indium tellurate (In₂TeO₆) (P321, trigonal) by DFT (r2SCAN) (remark: without LO-TO splitting) => highest-frequency Γ mode without LO–TO splitting 769 1/cm
CaMnO₂Cl (C2/m, monoclinic) by DFT (r2SCAN) => modulus of rigidity 29 GPa, modulus of elasticity in tension 77 GPa
In₂AlN₃ (Cmc2₁, orthorhombic) by hybrid DFT (HSE06) => lattice thermal conductivity along the a axis at 300 K from the Boltzmann transport equation with HSE06 47.77 W/(m·K), lattice thermal conductivity κb at 300 K from HSE06 BTE calculations 54.36 W/(m·K), HSE06 lattice thermal conductivity κ_lat in the c direction at 300 K from the phonon Boltzmann equation 56.32 W/(m·K), phonon mean free path at which the normalized cumulative κL reaches 0.5 (BTE with HSE06, T = 300 K) 404.0 nm, isotropic average of κl at 300 K in the absence of isotopic disorder (HSE06 Boltzmann transport calculation) 53.11 W/(m·K), τ_4ph⁻¹/τ_tot⁻¹ for heat-carrying phonons at T = 300 K (HSE06, Boltzmann equation) 3.6 %
Ca₂PbSiN₄ (I4̄2m, tetragonal) by DFT (r2SCAN) => modulus of rigidity 22 GPa, modulus of elasticity in tension 62 GPa
Y₃CoO₆ (R3̄, rhombohedral), temperature: 300, grain: 20 by DFT (r2SCAN) => lattice contribution to the thermal conductivity at 300 K, maximized over direction (Boltzmann equation, r2SCAN functional) 12.83 W/(m·K), mean κ_lat at 300 K with no phonon–isotope scattering (r2SCAN phonon BTE) 11.65 W/(m·K), Γ_4ph/Γ_total of heat-carrying phonons at 300 K (r2SCAN, BTE) 1.9 %, mean free path above which phonons carry half of the heat at 300 K (Boltzmann transport, r²SCAN) 111.5 nm, a-axis lattice thermal conductivity at 300 K (r2SCAN, phonon BTE) 12.83 W/(m·K), κL along b at 300 K (r2SCAN, phonon BTE) 12.83 W/(m·K)
HfSiO4 (I41/amd) by PBEsol, of the electrons alone, at long wavelengths => refractive index 1.999, birefringence Δn 0.058
cubic sodium selenoantimonate (I4̄3m, cubic) by DFT (r2SCAN) => ion-clamped dielectric constant (r²SCAN) 5.45
tricalcium aluminate (Ca₃Al₂O₆) (R3̄, rhombohedral) by hybrid DFT (HSE06) => calculated Eg (direct) 4.97 eV
Na₃Co₃MnO₈ (R3̄m, rhombohedral) by Boltzmann equation in r²SCAN+U => wave-like tunneling fraction of the lattice thermal conductivity at 300 K from the Boltzmann transport equation with r2SCAN+U 4.00 %, mean relative phonon linewidth at 300 K (r2SCAN+U) 1.0 %
LiBeAs (P4/nmm, tetragonal) by rev-vdW-DF2 => mass density 3.51 g/cm3, decomposition energy (negative if stable) -100 meV atom⁻¹; vs observed: density = 3.41 g/cm³ (ZrSiS type, single crystal)
L10 FeNi (P4/mmm) by DFT (r2SCAN) => largest local moment 2.95 Bohr magnetons, magnetization 1.84 T, absolute spin polarisation at the Fermi level 55 %, energy of the lowest non-ferromagnetic order relative to the ferromagnetic state 136 meV per magnetic atom; vs observed: Fe0.5Ni0.5 (alloy, Fm-3m): ordered moment = 2.54 μB (single crystal, for Fe, 300 K, disordered, neutron scattering); FeNi (Fm-3m): saturation magnetisation = 1.6 T (300 K, saturation flux density, quasi-static)
NaCrGe₂O₆ pyroxene by r²SCAN+U => incompressibility 100 GPa